According to RPBE on r2SCAN geometries, vacancy-assisted Na migration in hexagonal Ti2AlC (No. 194) (substituting for Al, as a complex with a vacant Al site) (remark: the same calculation in r2SCAN missed its lab check; a structure wasn't relaxed in its final electronic state; diffusion in real samples may be far faster) has an activation energy of diffusion with equilibrium vacancies (against bulk Al) of 3.46 eV.
At the DFT-PBEsol level, In diffusing interstitially in rhombohedral LaAlO3 (path: the lowest for long-range travel within one plane, charge +1) (remark: rough, as the host's stress is far from linear; depends on the cell's size; a rival form or path lies close; not checked against measurements) shows a migration volume (positive if pressure raises the barrier) of 5.1 Å³, a slope of the migration barrier with tensile biaxial strain in the (001) plane of -224 meV/%, a slope of the migration barrier with tensile strain under uniaxial stress along [100] (minimum over orientations) of -298 meV/% and a slope of the migration barrier with tensile strain under uniaxial stress along [100] (maximum over orientations) of 128 meV/%.